Calculated properties

Q: What does RPBE//r2SCAN+rVV10 give for the reaction Zr(NMe2)2* + F* + Ga(NMe2)3(g) → Zr(NMe2)3* + GaF(NMe2)2(g) at a top Zr atom (originally bonded to 6 F) on β-ZrF₄ (1̄11) surface (lateral cell area of 1.80 nm²) (remark: not checked against measurements; a state may be metastable)?
A: The reaction energy of the ligand uptake step is 0.59 eV.